{"compound": "wurtzite ZnS", "system": "at p = 7.5 GPa", "method": "DFT (r2SCAN)", "theoretical band gap [eV]": 3.2, "experiment": "ZnS (2H, P63mc) at ambient pressure: band gap 3.91 eV (2 K, gap at Gamma)"}
{"compound": "PbFBr", "space_group": "P4/nmm", "method": "HSE06@PBE", "theoretical band gap [eV]": 3.4}
{"compound": "SrCd", "space_group": "Pm-3m", "system": "+2.25% shear strain between [001] and [110]", "method": "DFT (PBEsol)", "theoretical band gap [eV]": 0.0}
{"compound": "CsAu", "space_group": "Pm-3m", "system": "at p = 3 GPa", "method": "LDA+SOC", "theoretical band gap [eV]": 0.2, "experiment": "CsAu (CsCl type, Pm-3m) at ambient pressure: optical gap 2.6 eV (298 K)"}
{"compound": "HfNiGe", "space_group": "F-43m", "method": "DFT (LDA)", "theoretical band gap [eV]": 0.6}
{"compound": "rhombohedral BaTiO3", "method": "hybrid DFT (HSE06)", "theoretical band gap [eV]": 3.7, "experiment": "BaTiO3 (P4mm): band gap 3.3 eV (n-type)"}
{"compound": "YAgO2", "space_group": "P63/mmc", "method": "GW (G₀W₀@PBE)", "theoretical band gap [eV]": 4.1}
{"compound": "antifluorite Li2S", "space_group": "Fm-3m", "system": "uniaxial strain ∥ [111]: -3%, transverse dimensions constant", "method": "PBE0@PBE", "theoretical band gap [eV]": 4.9}